Calculated properties

Q: What does HSE give for a Si vacancy in low quartz (silica) (charge -1, spin 1/2, about C1 symmetry, nucleus: O with 1 O at 1.44 Å and 1 Si at 1.64 Å, 2.62 Å from the atom with the most spin) (remark: this charge is never the stable one)?
A: The net p-electron spin within the atom's projector augmented-wave sphere is 0.039 electrons.

Task: estimate the HSE result for substitutional Ni on the Hf site in m-hafnia (charge -2, spin 1, about C1 symmetry, nucleus: O with 3 Hf at 2.10 to 2.19 Å and 1 Ni at 2.20 Å, 2.2 Å from the atom with the most spin).
Answer: net p-electron spin within the atom's projector augmented-wave sphere 0.021 electrons